When interstitial Mg in wurtzite BeO in P63mc is calculated with HSE (remark: the carriers may be the host's own; a lower state may be missing; the guest may have taken a host atom's site; the host's gap may be too narrow; this method missed its lab check), the (2+/0) transition level above the valence band is 6.46 eV and the (2+/0) transition level below the conduction band is 3.10 eV.
When Re_W point defect in suspended monolayer WSi2N4 is calculated with rev-vdW-DF2 (remark: depends on the cell's size; such values missed their lab check), the (+/0) donor level above the valence band is 1.51 eV, the donor ionization energy (+/0) is 0.56 eV and the vacuum-aligned ε(+1/0) is -3.83 eV.
We ran DD-r2SCAN on the Ca_Al defect in alpha-Al2O3 (spin state with total moment 2 μB for defect charge +1 and 1 μB for defect charge 0) and found that its (+/0) donor level above the valence band is 1.60 eV and its donor ionization energy (+/0) is 8.55 eV.
We ran HSE on the Zn_Zr defect in tetragonal ZrO2 (remark: the host's gap may be too narrow) and found that its (0/2-) transition level above the valence band is 1.65 eV and its (0/2-) transition level below the conduction band is 4.09 eV.
We ran r2SCAN+rVV10 + SOC on free-standing 2H-MoS2 monolayer with Sn at the Mo site (remark: such values missed their lab check) and found that its (-/2-) double acceptor level above the valence band is 1.83 eV, its (-/2-) double acceptor level below the conduction band is -0.10 eV and its vacuum-aligned ε(-1/-2) is -4.30 eV.
When the B_i defect in α-AlF3 in #167 is calculated with r2SCAN with HSE06 band edges (remark: a lower state may be missing; the host's gap may be too narrow), the (+/0) donor level above the valence band is 6.21 eV, the donor ionization energy (+/0) is 4.30 eV, the acceptor ionization energy (0/-) is 8.18 eV and the (0/-) acceptor level below the conduction band is 2.34 eV.
We ran HISS on Ga on Hf's site in HfZrO4 in Pc (net spin 2 μB at charge +1 and 1 μB at charge 0, in a metastable form at charge +1) (remark: the same atoms are lower as another defect; the host itself traps this carrier about as well; this method missed its lab check) and found that its (+/0) donor level above the valence band is 0.97 eV and its donor ionization energy (+/0) is 5.52 eV.
When S on F's site in rhombohedral YOF in R-3m is calculated with HSE (remark: the host's gap may be too narrow; not checked against measurements), the (+/-) transition level above the valence band is 2.47 eV and the (+/-) transition level below the conduction band is 4.15 eV.
When the N_Si defect in diamond cubic Si is calculated with r2SCAN with HSE06 band edges (remark: this method missed its lab check), the acceptor ionization energy (0/-) is 0.96 eV and the (0/-) acceptor level below the conduction band is 0.18 eV.
We ran dielectric-dependent range-separated hybrid r2SCAN on Fe on Pt's site in free-standing monolayer 1T-PtSe2 (remark: such values missed their lab check) and found that its (+/0) donor level above the valence band is 0.30 eV, its donor ionization energy (+/0) is 2.17 eV, its vacuum-aligned ε(+1/0) is -6.14 eV, its acceptor ionization energy (0/-) is 1.54 eV, its (0/-) acceptor level below the conduction band is 0.93 eV and its vacuum-aligned ε(0/-1) is -4.90 eV.
When the Zn_i defect in c-BN is calculated with r2SCAN with HSE06 band edges (remark: a lower state may be missing; the guest may have taken a host atom's site; the host's gap may be too narrow), the (2+/0) transition level above the valence band is 3.15 eV and the (2+/0) transition level below the conduction band is 2.64 eV.
We ran r²SCAN on the Ti_i defect in baddeleyite-type HfO2 (spin state with total moment 1 μB for defect charge +3 and 0 μB for defect charge +2) (remark: the spin is unsure; this method missed its lab check) and found that its (3+/2+) triple donor level above the valence band is 2.45 eV and its (3+/2+) triple donor level below the conduction band is 2.14 eV.